Simulation summary

SG4 run on Ti3CN2 (space group P2_1/m, monoclinic), silicon substitutional on carbon (Si_C), 1/4 substitution (remark: doubtful: it includes the strain energy of another functional's geometry) finished: energy of substitution = 4.14 eV
SevenNet-l3i5 (machine-learned potential) run on Mg4ScRh5 (space group P4/mmm, tetragonal), calcium substitutional on magnesium (Ca_Mg) (next to 5 Mg, 8 Rh and 1 Sc), 1/16 substitution finished: energy of substitution = 1.01 eV
r²SCAN+rVV10 run on MgNi2IrO6 (space group R3, rhombohedral), platinum substitutional on nickel (Pt_Ni) (site 1 of 2), 1/8 substitution (remark: doubtful: it includes the strain energy of another functional's geometry) finished: energy of substitution = 2.38 eV
r2SCAN run on CoNi3Si8 (space group Fmmm, orthorhombic), antimony substitutional on silicon (Sb_Si), 1/16 substitution finished: energy of substitution = 2.24 eV
LDA run on MgTl2SnS4 (space group I-42m), Sb substituting for Sn, 1 in 4 (remark: doubtful: it includes the strain energy of another functional's geometry) finished: energy of substitution = 1.49 eV
HSE06 run on TaW2MoN4 (space group P-6m2, hexagonal), oxygen substitutional on nitrogen (O_N) (next to 3 Mo and 3 W), 1/16 substitution (remark: doubtful: it includes the strain energy of another functional's geometry) finished: energy of substitution = -0.53 eV
BEEF-vdW run on Ag3Cu2 (space group R-3m, rhombohedral), iron substitutional on copper (Fe_Cu) (next to 3 Ag and 9 Cu), 1/16 substitution (remark: doubtful: it includes the strain energy of another functional's geometry) finished: energy of substitution = 0.78 eV
OFR2 run on Zr5TaGe4 (space group P4/m, tetragonal), antimony substitutional on germanium (Sb_Ge), 1/12 substitution (remark: doubtful: it includes the strain energy of another functional's geometry) finished: energy of substitution = 0.67 eV
BEEF-vdW run on FrNa2SbS4 (space group I-42m, tetragonal), silicon substitutional on antimony (Si_Sb), 1/4 substitution (remark: doubtful: it includes the strain energy of another functional's geometry) finished: energy of substitution = -0.65 eV
LDA run on 2H-niobium disulfide, calcium substitutional on niobium (Ca_Nb), 1/8 substitution (remark: doubtful: it includes the strain energy of another functional's geometry) finished: energy of substitution = 1.81 eV
vdW-DF2 run on Hf2ZrNb2S10 (space group P3m1, trigonal), tantalum substitutional on niobium (Ta_Nb) (site 1 of 2), 1/6 substitution (remark: doubtful: it includes the strain energy of another functional's geometry) finished: energy of substitution = 0.03 eV
HSE06 run on Sn3Si13 (space group Pm), Bi substituting for Sn (site 2 of 3), 1 in 6 (remark: doubtful: it includes the strain energy of another functional's geometry) finished: energy of substitution = 1.08 eV
HSE06 run on MgSc2Ru4Al (space group P4/mmm, tetragonal), silicon substitutional on aluminum (Si_Al), 1/4 substitution finished: energy of substitution = -0.60 eV
PBEsol+D3(BJ) run on Ga7P2As3Sb2 (space group P1), Be substituting for Ga (site 7 of 7), 1 in 14 (remark: doubtful: it includes the strain energy of another functional's geometry) finished: energy of substitution = 0.42 eV
AM05 run on Ni3In (space group Pm-3m, cubic), ruthenium substitutional on indium (Ru_In), 1/8 substitution (remark: doubtful: it includes the strain energy of another functional's geometry) finished: energy of substitution = 0.41 eV
PBEsol run on V8Rh (space group I4/mmm, tetragonal), titanium substitutional on vanadium (Ti_V) (next to 8 V), 1/24 substitution finished: energy of substitution = 0.29 eV
HSE06 run on ZrO2 (space group P42/nmc), Sn substituting for Zr, 1 in 16 (remark: doubtful: it includes the strain energy of another functional's geometry) finished: energy of substitution = 6.20 eV
r²SCAN+rVV10 run on Fe2AlGe (space group Pm-3m, cubic), gallium substitutional on germanium (Ga_Ge) (site 1 of 2), 1/8 substitution (remark: doubtful: the cells may be in different spin or electronic states, so their differences needn't come from the stated change) finished: energy of substitution = -0.36 eV
r2SCAN run on NiAs-type palladium monotelluride, germanium substitutional on palladium (Ge_Pd), 1/16 substitution (remark: doubtful) finished: energy of substitution = 1.29 eV
LDA run on rock-salt CaO (space group Fm-3m), As substituting for O, 1 in 16 (remark: doubtful: it includes the strain energy of another functional's geometry) finished: energy of substitution = 8.84 eV
LDA run on Hf2ZrIr9 (space group P4/mmm, tetragonal), tantalum substitutional on hafnium (Ta_Hf), 1/4 substitution (remark: doubtful: it includes the strain energy of another functional's geometry) finished: energy of substitution = 0.37 eV
PBEsol run on W2Si (space group I4/mcm), Sn substituting for Si, 1 in 8 finished: energy of substitution = 4.07 eV
r2SCAN run on Pd3In (space group Pm-3m, cubic), beryllium substitutional on palladium (Be_Pd), 1/24 substitution finished: energy of substitution = -0.20 eV
PBEsol run on rutile vanadium dioxide (space group P4_2/mnm, tetragonal), selenium substitutional on oxygen (Se_O), 1/16 substitution (remark: doubtful) finished: energy of substitution = 4.92 eV
rev-vdW-DF2 run on AgNCO (space group P2_1/m, monoclinic), nickel substitutional on silver (Ni_Ag), 1/8 substitution finished: energy of substitution = 0.53 eV
MACE-MPA-0 (machine-learned potential) run on Zr3SnN (space group Cmcm), Ti substituting for Sn, 1 in 6 finished: energy of substitution = 1.54 eV
r2SCAN run on La4Ga2Al (space group R-3m, rhombohedral), copper substitutional on gallium (Cu_Ga), 1/8 substitution finished: energy of substitution = 1.03 eV
HSE06 run on Sc2S3 (scandium(III) sulfide), selenium substitutional on sulfur (Se_S) (3-fold site) in a sheet, 1/21 substitution (remark: doubtful: it includes the strain energy of another functional's geometry) finished: energy of substitution = 0.31 eV
optB88-vdW run on HfTi2NbN4 (space group P4mm), As substituting for N (next to 1 Hf, 4 Nb and 1 Ti), 1 in 16 (remark: doubtful: it includes the strain energy of another functional's geometry) finished: energy of substitution = 4.89 eV
AM05 run on NbIr (space group Pmma, orthorhombic), magnesium substitutional on niobium (Mg_Nb) (site 2 of 2), 1/12 substitution (remark: doubtful: it includes the strain energy of another functional's geometry) finished: energy of substitution = 0.95 eV
r2SCAN run on Bi2O2Te (space group I4/mmm), Sn substituting for Bi, 1 in 10 finished: energy of substitution = 0.17 eV
SevenNet-l3i5 (machine-learned potential) run on CoNiCuAl3 (space group P4mm), Au substituting for Ni, 1 in 4 finished: energy of substitution = 1.18 eV